Calculated properties

At the DFT-r2SCAN level, Fe₃HfZr₂ in #123 shows a mean atomic volume of 16 Å^3/atom.

At the DFT-r2SCAN level, Au₂Ge₇Ni₄ in #12 shows an electronic density of states at the Fermi level N(EF) of 0.29 per eV per atom.

At the DFT-r2SCAN level, GdPtSn in #62 shows a PDOS(EF) of gadolinium 5d orbitals per eV per atom of Gd of 0.54, a PDOS(EF) of gadolinium 4f orbitals per eV per atom of Gd of 0.041, a PDOS(EF) of platinum 5d orbitals per eV per atom of Pt of 0.20, a PDOS(EF) of tin 5s orbitals per eV per atom of Sn of 0.032 and a PDOS(EF) of tin 5p orbitals per eV per atom of Sn of 0.37.

At the r2SCAN+rVV10 level, AsKNi in #12 shows a perceptual lightness L* of 68, an a* (CIELAB colour) of -6, a yellowness (b*) of 11 and a colour coordinate C* (CIELAB) of 13.

According to r2SCAN+U+rVV10, C₆H₂₀CuMnO₁₆ in #2 has a depth of the opposite-spin VBM below the overall VBM of 0.38 eV and an opposite-spin conduction band edge above the CBM of 2.54 eV.

According to DFT-r2SCAN, Y3In2Al in Cmmm has a Drude plasma frequency of 3.62 eV, a Fermi velocity vF (rms) of 5.54 ×10⁵ m/s, an electrical resistivity times electron MFP of 23.1 ×10⁻¹⁶ Ω m², a minimum plasma frequency of 3.40 eV, a largest principal value of ωp of 3.73 eV and a resistivity scaling figure of merit ρλ for the best axis of 21.1 ×10⁻¹⁶ Ω m².

At the r2SCAN+rVV10 level, La4Sb2N2S in C2/m shows a Bader volume averaged over La sites of 23.2 Å^3, a Bader volume averaged over Sb sites of 45.4 Å^3, a Bader volume averaged over N sites of 17.0 Å^3 and a Bader volume averaged over S sites of 26.7 Å^3.

According to DFT-r2SCAN, BiLa₃Rh₈ in #160 has a D(EF) with spin-orbit interaction of 0.62 per eV per atom.